{"compound": "Np₂H₄S", "space_group": "R-3m", "system": "237Np Mössbauer effect", "method": "r²SCAN", "Np Mössbauer isomer shift with respect to NpAl₂ [mm/s]": 20}